the study of adsorption in HSE06+D4 (starting from r2SCAN's structures) run on Bi10Cu11Sb2S23 (Pm), (001) surface finished: sulfur adsorption energy E_ads at the HSE06-D4 level = -0.56 eV
r2SCAN+U+rVV10 run on tetragonal TiF4 (I4_1/a) finished: shear modulus = 20 GPa, Young's modulus (Y) = 48 GPa